Calculated properties

According to DFT (r2SCAN), zinc at the niobium position in NbN (P6̄m2) has a Bader charge on Zn of 0.89 e, a local magnetic moment on Zn of 0.14 Bohr magnetons, a defect relaxation volume of -1.0 Å3, a minimum Zn-N distance of 2.31 Å and a minimum Zn-Nb distance of 2.83 Å.
At the r2SCAN+rVV10 on rev-vdW-DF2 geometries level, an ordered monolayer of the carboxylic acid C7H6O2 (R-COOH → RCOO* + ½ H2, R = phenyl) on bare Al(111) (3.63 molecules per nm², 1 per cell) (remark: this kind of calculation missed its lab check; such changes were mostly too negative; a thicker slab binds a little more weakly) shows a WF shift vs. uncoated substrate of -1.79 eV.
At the RPBE//r2SCAN+rVV10 level, the removal of one surface atom as SiI(g) on I-covered 4H-SiC(112̄0) (bare starting surface, 1.9 I nm⁻²) (1.07 nm² slab cell) (remark: not checked against measurements; an upper bound) shows a minimum removal energy over the sites sampled, any ligands coming from the surface of 7.17 eV.
According to HSE06 on r2SCAN geometries, an O atom (bonded to 2 In and 1 Ga; 3.32 Å from the defect) at interstitial H (charge -1; as H on metal; nearest metals In at 1.8 Å, In at 2.3 Å, Ga at 2.5 Å, In at 3.2 Å and Ga at 3.5 Å) in amorphous In-Ga oxide (In:Ga = 2:1) (remark: such values missed their lab check; a learned potential made the glass; usually not the lowest form at this charge) has a NQCC C_Q for ¹⁷O of 5.82 MHz.